DFT results

r²SCAN+rVV10 gives a short-circuited Al(111)/wurtzite Al0.67Sc0.33N(0001)/Al(111) capacitor (8 cation planes thick, ordered alloy with zigzag chains of the rarer cation, fcc Al strained to fit the film, abrupt single-domain model, polarized from bottom to top, with one N vacancy in the layer of cation plane 6 from the bottom, one per 55 Å², neutral cell, planes counted from the interface that the polarization points away from) (remark: not checked against measurements; an electrode reconstructed) a defect-induced band-edge shift in cation plane 7 (referenced to E_F) of -0.43 eV and a defect-induced band-edge shift in cation plane 8 (referenced to E_F) of -0.12 eV.